DFT results

MgCd3S2TeSe in Cm was studied in r2SCAN+D4, where its average ε<sub>∞</sub> equals 5.657 and its static refractive index n(0) averaged over directions equals 2.378. Within DFT-r2SCAN, La<sub>3</sub>AuCu<sub>2</sub> in P4/mmm (on the lattice of La3AuZn2) is found to have a Drude plasma energy ħω_p averaged over directions of 4.963 eV, a ħω_p,ab of 5.118 eV, a c-axis unscreened plasma energy of 4.640 eV, a ⟨ρλ⟩ (orientational average) of 11.95 10⁻¹⁶ Ω m², a basal-plane ρλ of 11.33 10⁻¹⁶ Ω m² and a product of resistivity and electron mean free path along the c direction of 13.42 10⁻¹⁶ Ω m².